a-TiO2 with an OH site density of 4.1 sites/nm², full inhibitor layer of bis(dimethylamino)dimethylsilane (bound by SiMe2(NMe2)2 + H* → SiC4H12N* + C2H7N), lateral cell area 1.46 nm², 2.0 molecules per square nanometre
functional: r2SCAN+rVV10
remark: this method missed its lab check on layers' densities and losses; one patch of a glass that a learned potential made
mean reaction energy per molecule: -1.31 eV
reaction energy of putting back the most weakly held molecule: -1.12 eV

bare cobalt(0001), full inhibitor layer of butylphosphonic acid (bound by BuPO3H2 → PC4H10O3* + ½ H2), lateral cell area 1.47 nm², 5.4 molecules per square nanometre
functional: r2SCAN+rVV10
remark: this method missed its lab check on layers' densities and losses
mean reaction energy per molecule: -2.03 eV
reaction energy of putting back the most weakly held molecule: -1.69 eV

bare ruthenium(0001), full inhibitor layer of p-toluidine (bound by toluidine → C7H8N* + ½ H2), lateral cell area 1.57 nm², 1.9 molecules per square nanometre
functional: optB88-vdW//r2SCAN+rVV10
remark: r2SCAN+rVV10 missed its lab check on layers' densities and losses
mean reaction energy per molecule: -2.26 eV
reaction energy of putting back the most weakly held molecule: -2.18 eV

amorphous SiO2 with 4.1 OH per nm², full inhibitor layer of (dimethylamino)trimethylsilane (bound by SiMe3(NMe2) + H* → SiC3H9* + C2H7N), 1.45 nm² cell, 2.8 molecules per nm²
functional: optB88-vdW//r2SCAN+rVV10
remark: r2SCAN+rVV10 missed its lab check on layers' densities and losses; one patch of a glass that a learned potential made; the slab has a lower form
mean reaction energy per molecule: -0.98 eV
reaction energy of putting back the most weakly held molecule: -0.73 eV

hydroxylated m-ZrO2(-111) slab carrying 4.5 bridging OH per nm², full inhibitor layer of aniline (bound by aniline + OH* → C6H6N* + H2O), lateral cell area 1.33 nm², 2.3 molecules per square nanometre
functional: HSE06-D3(BJ)//r2SCAN+rVV10
remark: r2SCAN+rVV10 missed its lab check on layers' densities and losses
mean reaction energy per molecule: -0.26 eV
reaction energy of putting back the most weakly held molecule: -0.28 eV

bare tungsten(110), full inhibitor layer of methanethiol (bound by MeSH → CH3S* + ½ H2), lateral cell area 1.48 nm², 8.1 molecules per square nanometre
functional: optB88-vdW//r2SCAN+rVV10
remark: r2SCAN+rVV10 missed its lab check on layers' densities and losses; its electronic state is in doubt
mean reaction energy per molecule: -1.84 eV
reaction energy of putting back the most weakly held molecule: -0.82 eV

bare molybdenum(110), full inhibitor layer of ethanethiol (bound by EtSH → C2H5S* + ½ H2), lateral cell area 1.54 nm², 5.9 molecules per square nanometre
functional: r2SCAN+rVV10
remark: this method missed its lab check on layers' densities and losses
mean reaction energy per molecule: -2.56 eV
reaction energy of putting back the most weakly held molecule: -2.02 eV

silicon (100) surface, 2×1 dimer reconstruction, with one hydrogen atom on each dimer atom, full inhibitor layer of 3-hexyne (bound by hexyne + H* → C6H11*), lateral cell area 1.18 nm², 3.4 molecules per square nanometre
functional: optB88-vdW//r2SCAN+rVV10
remark: r2SCAN+rVV10 missed its lab check on layers' densities and losses; this layer may not form
mean reaction energy per molecule: -2.15 eV
reaction energy of putting back the most weakly held molecule: -2.11 eV

clean C54-TiSi2(001) surface, full inhibitor layer of (dimethylamino)trimethylsilane (bound by SiMe3(NMe2) → SiC3H9* + C2H6N*), lateral cell area 1.57 nm², 1.3 molecules per square nanometre
functional: rev-vdW-DF2//r2SCAN+rVV10
remark: r2SCAN+rVV10 missed its lab check on layers' densities and losses; its electronic state is in doubt; the slab has a lower form
mean reaction energy per molecule: -1.26 eV
reaction energy of putting back the most weakly held molecule: -1.30 eV

bare platinum(111), full inhibitor layer of ethanol (bound by EtOH → C2H5O* + ½ H2), lateral cell area 1.67 nm², 4.2 molecules per square nanometre
functional: rev-vdW-DF2//r2SCAN+rVV10
remark: r2SCAN+rVV10 missed its lab check on layers' densities and losses
mean reaction energy per molecule: -0.47 eV
reaction energy of putting back the most weakly held molecule: -0.19 eV

a-WO3 with 4.1 OH/nm² (W native oxide model), full inhibitor layer of butanethiol (bound by BuSH + OH* → C4H9S* + H2O), lateral cell area 1.46 nm², 4.1 molecules per square nanometre
functional: ωB97M-V//r2SCAN+rVV10
remark: r2SCAN+rVV10 missed its lab check on layers' densities and losses; one patch of a glass that a learned potential made; the full layer is unfavourable at 200 °C and 100 Pa; this layer may not form
mean reaction energy per molecule: 0.16 eV
reaction energy of putting back the most weakly held molecule: 0.21 eV

a-Ta2O5 with an OH site density of 4.7 sites/nm², full inhibitor layer of butanethiol (bound by BuSH + OH* → C4H9S* + H2O), lateral cell area 1.27 nm², 3.1 molecules per square nanometre
functional: HSE06-D3(BJ)//r2SCAN+rVV10
remark: r2SCAN+rVV10 missed its lab check on layers' densities and losses; one patch of a glass that a learned potential made; the full layer is unfavourable at 200 °C and 100 Pa; the slab has a lower form
mean reaction energy per molecule: -0.25 eV
reaction energy of putting back the most weakly held molecule: -0.38 eV

hydroxylated w-ZnO(0001) with 5.6 bridging OH nm⁻², full inhibitor layer of (dimethylamino)trimethylsilane (bound by SiMe3(NMe2) + H* → SiC3H9* + C2H7N), lateral cell area 1.44 nm², 2.8 molecules per square nanometre
functional: ωB97M-V//r2SCAN+rVV10
remark: r2SCAN+rVV10 missed its lab check on layers' densities and losses; this layer may not form
mean reaction energy per molecule: -1.16 eV
reaction energy of putting back the most weakly held molecule: -1.29 eV

hydroxylated rutile SnO2(110), with 4.7 terminal OH and 4.7 bridging OH per nm², full inhibitor layer of (dimethylamino)trimethylsilane (bound by SiMe3(NMe2) + H* → SiC3H9* + C2H7N), lateral cell area 1.29 nm², 2.3 molecules per square nanometre
functional: optB88-vdW//r2SCAN+rVV10
remark: r2SCAN+rVV10 missed its lab check on layers' densities and losses; this layer may not form
mean reaction energy per molecule: -0.93 eV
reaction energy of putting back the most weakly held molecule: -1.04 eV

a-Al2O3 with an OH site density of 7.2 sites/nm², full inhibitor layer of methanethiol (bound by MeSH + OH* → CH3S* + H2O), lateral cell area 1.11 nm², 4.5 molecules per square nanometre
functional: r2SCAN+rVV10
remark: this method missed its lab check on layers' densities and losses; one patch of a glass that a learned potential made; the full layer is unfavourable at 200 °C and 100 Pa; the slab has a lower form
mean reaction energy per molecule: 0.28 eV
reaction energy of putting back the most weakly held molecule: 0.27 eV

a-HfO2 with an OH site density of 6.7 sites/nm², full inhibitor layer of 1,2-ethanedithiol (bound by ethanedithiol + OH* → C2H5S2* + H2O), lateral cell area 1.19 nm², 3.3 molecules per square nanometre
functional: r2SCAN+rVV10
remark: this method missed its lab check on layers' densities and losses; one patch of a glass that a learned potential made; the full layer is unfavourable at 200 °C and 100 Pa
mean reaction energy per molecule: -0.17 eV
reaction energy of putting back the most weakly held molecule: 0.26 eV

bare copper(111), full inhibitor layer of benzotriazole (bound by benzotriazole → C6H4N3* + ½ H2), lateral cell area 1.48 nm², 4.7 molecules per square nanometre
functional: rev-vdW-DF2//r2SCAN+rVV10
remark: r2SCAN+rVV10 missed its lab check on layers' densities and losses
mean reaction energy per molecule: -0.91 eV
reaction energy of putting back the most weakly held molecule: -0.62 eV

a-Si3N4 with 4.3 F/nm² and 4.3 NH/nm², full inhibitor layer of aniline (bound by aniline → C6H6N* + H*, opening a bond of the surface), lateral cell area 1.16 nm², 3.4 molecules per square nanometre
functional: rev-vdW-DF2//r2SCAN+rVV10
remark: r2SCAN+rVV10 missed its lab check on layers' densities and losses; one patch of a glass that a learned potential made; the slab has a lower form; this layer may not form
mean reaction energy per molecule: -1.07 eV
reaction energy of putting back the most weakly held molecule: -0.82 eV

bare TiC(100) slab, full inhibitor layer of butanethiol (bound by BuSH → C4H9S* + H*), lateral cell area 1.21 nm², 2.5 molecules per square nanometre
functional: r2SCAN+rVV10
remark: this method missed its lab check on layers' densities and losses
mean reaction energy per molecule: -1.45 eV
reaction energy of putting back the most weakly held molecule: -1.24 eV

a-Si2N2O with NH2, OH and NH surface densities of 1.7, 3.4 and 3.4 nm⁻², full inhibitor layer of butanethiol (bound by BuSH + NH2* → C4H9S* + NH3), lateral cell area 1.18 nm², 1.7 molecules per square nanometre
functional: rev-vdW-DF2//r2SCAN+rVV10
remark: r2SCAN+rVV10 missed its lab check on layers' densities and losses; another form might fill its gaps; one patch of a glass that a learned potential made; the slab has a lower form; this layer may not form
mean reaction energy per molecule: -0.25 eV
reaction energy of putting back the most weakly held molecule: -0.22 eV

bare TiN(100) slab, full inhibitor layer of N,N-dimethylaniline (bound by PhNMe2 → C8H10N* + ½ H2), lateral cell area 1.78 nm², 2.2 molecules per square nanometre
functional: optB88-vdW//r2SCAN+rVV10
remark: r2SCAN+rVV10 missed its lab check on layers' densities and losses; its electronic state is in doubt
mean reaction energy per molecule: -0.85 eV
reaction energy of putting back the most weakly held molecule: -1.14 eV

wurtzite CoO(0001) with 5.7 bridging OH per nm² (a model of native cobalt oxide), full inhibitor layer of pyridine (bound by pyridine → pyridine*), lateral cell area 1.40 nm², 2.8 molecules per square nanometre
functional: HSE06-D3(BJ)//r2SCAN+rVV10
remark: r2SCAN+rVV10 missed its lab check on layers' densities and losses; this layer may not form
mean reaction energy per molecule: -1.09 eV

Cu2O(100) model of the Cu native oxide, with 5.6 bridging OH sites per nm², full inhibitor layer of butanal (bound by butanal → C4H8O*), lateral cell area 1.43 nm², 5.6 molecules per square nanometre
functional: rev-vdW-DF2//r2SCAN+rVV10
remark: r2SCAN+rVV10 missed its lab check on layers' densities and losses; sensitive to the site; this layer may not form
mean reaction energy per molecule: -0.30 eV
reaction energy of putting back the most weakly held molecule: 0.33 eV